First-principles data

| crystal | system | method | remark | result |
|---|---|---|---|---|
| silicon (100)-(2×1) surface, dimer dangling bonds each saturated by one H | reaction Si-H* + Hf(NEtMe)4 → Si-Hf(NEtMe)3* + HNEtMe (ligand exchange on a hydrogen-ended surface), 1.18 nm² simulation cell | rev-vdW-DF2//r²SCAN+rVV10 | not checked against measurements | reactant adsorption energy (negative if bound) -0.78 eV; energy change on going from the separated reactants to the separated products -0.03 eV; energy change from the separated reactants to the separated products, at the energetically preferred site found -0.29 eV; ΔE<sub>rxn</sub> from the separated reactants to the adsorbed products, prior to desorption -0.30 eV; energy of desorption of the gaseous product 0.27 eV |
| OH-terminated a-SiO<sub>2</sub>, 4.1 OH/nm² | etch step (*O)3Si(OH) + HCl(g) → (*O)3SiCl + H2O(g) (HCl replacing OH), 1.45 nm² cell, Si site starting with 1.60, 1.63, 1.64 and 1.64 Å bonds to O | rev-vdW-DF2//r²SCAN+rVV10 | not checked against measurements; one patch of a glass that a learned potential made; one site of one small amorphous model; the surface is metastable, as it has a lower form | reactant adsorption energy before reaction (negative means binding) -0.33 eV; energy change of reaction, separated reactants to products after desorption 0.22 eV; most favorable ΔE<sub>r</sub> among the sites examined, with reactants and products both at infinite separation 0.17 eV; ΔE<sub>rxn</sub> (separated reactants → adsorbed products, before desorption) 0.14 eV; ΔE<sub>des</sub> of the gaseous product 0.08 eV |